crystal, case, functional, remark, lower bound on log₁₀(r_NiAl(110)/r_SiO2) at 350 °C, upper limit of log10 of the uptake rate on NiAl(110) over that on SiO2 at 350 °C
bare NiAl(110) versus amorphous SiO2 with 4.1 OH per nm², "initial uptake of Mo(CO)6 with no inhibitor, precursor at 10 Pa", transition-state theory on optB88-vdW//r2SCAN+rVV10 (no better than guessing on published processes), "r2SCAN+rVV10 missed its lab check on sticking probabilities; first steps on ideal surfaces, not a film's selectivity; one patch of a glass that a learned potential made; the limits are for a further step that takes 1 s or no time; the slab has a lower form; this approach missed its lab check on selectivity", -0.1, 2.4